First-principles data

[DFT (PBEsol)] single adatom of Cu on Ru(0001) with one quarter of its top-layer sites taken by Bi (remark: the clean slab's structure differs between functionals; the added element's arrangement is assumed): nearest-neighbor Ru distance at the lowest-energy site = 2.52 angstrom, height above the topmost atom of the clean surface at the most stable adsorption site = 0.97 angstrom, Bader charge at the preferred adsorption site = -0.02 e, unsigned Hirshfeld spin moment of the adatom in its ground-state adsorption site = 0.00 μ_B